Simulation summary

Rh_{Ir} (13-fold site) in Ir3Si (I4/mcm) (Rh doping level: 16.7%) was studied in r²SCAN, where its lattice constant a equals 5.230 Å, its lattice constant c equals 7.979 Å, its mean distance from the doped site to its 13 nearest neighbours equals 2.735 Å and its change in volume per atom equals -0.545 %. Within LDA, the (10-10) surface of BaRh2In (R-3m) (8.0 Å film) is found to have a density of states within about 0.2 eV of the Fermi level of 0.763 states/eV per atom. Si_{Ga} in Sr5Ga2Al3Sn (P-6m2) (substituted fraction x = 1/6) was studied in r²SCAN, where its lattice constant a equals 5.752 Å, its lattice constant c equals 10.71 Å, its mean distance from the doped site to its 3 nearest neighbours equals 2.626 Å and its change in volume per atom equals -0.543 %. The (11-20) facet of Sc2BiS (R-3m) (slab thickness = 5.7 Å) was studied in PBEsol, where its work function equals 3.93 eV. Within PBEsol, Fe_{In} in CuAu-ordered CuInS2 (P-4m2) (substituted fraction x = 1/8) (remark: doubtful: the moment doesn't fit the electron count, so bands are partly filled on this k-mesh) is found to have a net spin moment of the cell of 4.157 μB and a largest spin moment on one atom of 3.131 μB. Within HSE06, H_{i}^0 in Fr2PdH6 (Fm-3m) (36-atom supercell, referenced to the pure elements) is found to have a formation energy of 2.22 eV. Within r²SCAN, the (001) facet of SrBiAs (Cmcm) (slab thickness = 4.3 Å) is found to have a mean distance to the nearest neighbour of 2.862 Å, a distance between the film's outermost nuclei of 2.247 Å and a shortest distance between two atoms of 2.369 Å. Within GAM, Cu3Ag3Sn2 (Pmm2) is found to have a density of states within about 0.4 eV of the Fermi level of 0.254 states/eV per atom. The (110) facet of V2CrMn (Fm-3m) (slab thickness = 4.0 Å) was studied in PBEsol, where its work function equals 4.68 eV. The (110) facet of Ti3Ru2 (P4/mmm) (slab thickness = 8.6 Å) was studied in vdW-DF-cx, where its work function equals 4.02 eV. CoNiCu2 (C2/m) was studied in r²SCAN, where its mean distance from Ni to its 12 nearest neighbours equals 2.513 Å and its mean distance from Co to its 12 nearest neighbours equals 2.508 Å. Within r²SCAN, the (100) facet of ZrPd3 (I4/mmm) (slab thickness = 7.9 Å) is found to have a work function of 4.15 eV. V_{O}^0 (site 6 of 7) in BaCuP2O7 (P-1) (44-atom supercell, referenced to the pure elements) was studied in SevenNet-l3i5 (machine-learned potential), where its formation energy equals 3.66 eV. Within PBEsol, Sc_{i}^0 in Sc2TiGa9 (P4/mmm) (supercell of 24 atoms) is found to have a density of states within about 0.4 eV of the Fermi level of 0.407 states/eV per atom. Within PBEsol, Sr2Ag3ZnAl4 (P-4m2) is found to have a lattice constant a of 4.424 Å and a lattice constant c of 10.80 Å. Within optPBE-vdW, V_{Mn}^0 in Hf3MnN (Cmcm) (30-atom supercell, referenced to the pure elements) (remark: doubtful: it includes the strain energy of another functional's geometry) is found to have a formation energy of 1.33 eV. The (10-10) facet of La3Pd2CuAl3 (P-62m) (slab thickness = 6.3 Å) was studied in r2SCAN+SOC (remark: doubtful: it includes the strain energy of another functional's geometry), where its surface energy equals 1.13 J/m². Within r²SCAN, the (100) surface of Cs2CuMnCl6 (I4/mmm) (3.6 Å film) is found to have a surface energy of 0.20 J/m². Pt4S2Se5Te (P3m1) was studied in GFN1-xTB (tight binding), where its density of states within about 0.4 eV of the Fermi level equals 0.302 states/eV per atom. Mo3Co5 (Cmmm) was studied in HSE06, where its volume equals 11.8 Å³ per atom. Within HSE06, Pt4NiAl5 (Cmmm) is found to have a calculated band gap of 0.00 eV. As_{N} (site 8 of 8) in ScIn3Ga4N8 (Pm) (substituted fraction x = 1/16) was studied in HISS, where its calculated widest gap near the Fermi level equals 2.007 eV and its calculated gap between filled and empty levels equals 2.007 eV. The (110) facet of Ti2TaNi (P4/mmm) (slab thickness = 4.2 Å) was studied in PBEsol, where its work function equals 4.26 eV. Within r2SCAN+rVV10, the (010) facet of Co2Ge3 (C2/c) (slab thickness = 7.4 Å) is found to have a surface energy of 1.29 J/m².